Q: What does r²SCAN with independent particles and G0W0's gap, where absorption reaches 1 per μm give for LaLi3SbP (P2/m, monoclinic) (remark: by direct transitions alone, 0.43 eV above the indirect gap)?
A: The photon energy at α = 1 × 10⁴ cm⁻¹ is 0.99 eV.

Task: estimate the an independent-particle absorption spectrum (r²SCAN+rVV10, shifted to HSE06's gap) result for NbCsSe2S (Cmc2_1, orthorhombic).
Answer: photon energy at α = 1 × 10⁴ cm⁻¹ 1.33 eV, electronic contribution to the relative permittivity at the independent-particle level 8.17, polarization anisotropy of the absorption onset 0.40 eV and calculated absorption onset relative to the band gap 0.64 eV

Q: What does r²SCAN+rVV10 with independent particles and r²SCAN+rVV10's gap, where absorption reaches 1 per μm give for berndtite (stannic sulfide) (P-3m1, trigonal) (remark: by direct transitions alone, 0.51 eV above the indirect gap)?
A: The photon energy at α = 1 × 10⁴ cm⁻¹ is 2.24 eV.

Q: What does r²SCAN+rVV10 with independent particles and HSE06's gap, where absorption reaches 1 per μm give for K3PdC2F (P4/mmm) (remark: by direct transitions alone, 0.25 eV above the indirect gap)?
A: The photon energy at α = 1 × 10⁴ cm⁻¹ is 2.10 eV.

Task: estimate the r²SCAN+rVV10 with independent particles and HSE06's gap, where absorption reaches 1 per μm result for C3N4 (tricarbon tetranitride) (Cmcm, orthorhombic) (remark: by direct transitions alone, 0.98 eV above the indirect gap).
Answer: photon energy at α = 1 × 10⁴ cm⁻¹ 3.48 eV

Task: estimate the r²SCAN with independent particles and HSE06's gap, where absorption reaches 1 per μm result for TcMg2LiN4 (Pna2_1, orthorhombic) (remark: by direct transitions alone, 0.09 eV above the indirect gap).
Answer: photon energy at α = 1 × 10⁴ cm⁻¹ 3.24 eV

Q: What does r²SCAN with independent particles and HSE06's gap, where absorption reaches 1 per μm give for Ga2InSe3 (Cm, monoclinic) (gap: HSE06, wavelength: 589, thickness: 500)?
A: The photon energy at α = 1 × 10⁴ cm⁻¹ is 1.87 eV.

Q: What does r²SCAN+rVV10 with independent particles and r²SCAN+rVV10's gap, where absorption reaches 1 per μm give for BeCs4Sb2 (R-3m, rhombohedral) (remark: by direct transitions alone, 0.38 eV above the indirect gap)?
A: The photon energy at α = 1 × 10⁴ cm⁻¹ is 1.79 eV.